Within r²SCAN on HSE06 geometries, an oxygen vacancy (V_O) in rutile titanium dioxide (P42/mnm, No. 136) (charge +1, spin 1/2, about Cs symmetry, nucleus: Ti with 6 O at 1.99 to 2.05 Å, with the most spin) (remark: hardly checked against measurements for such a metal; the defect's images may have set the spin's place; much of the isotropic part may be the PAW potential's error; its structure isn't quite that of the measured centre; the orbital term is left out, and may be large; in a test radical the isotropic part was over 25% off the all-electron value) is found to have a ⁴⁷Ti isotropic hyperfine coupling constant of 9.98 MHz.

Copper incorporated on the titanium sublattice (Cu_Ti) in tetragonal strontium titanate (I4/mcm, No. 140) (charge -1, spin 1, about C1 symmetry, nucleus: Ti with 6 O at 1.91 to 2.01 Å, 3.9 Å from the atom with the most spin, mean of 3 alike) was studied in DD-PBE0 on HSE06 geometries (remark: hardly checked against measurements for such a metal; some of the distortion may be the host's own), where its ⁴⁷Ti isotropic hyperfine coupling constant equals -4.35 MHz and its titanium-47 axial hyperfine parameter b, defined by A∥ = a + 2b equals -0.95 MHz.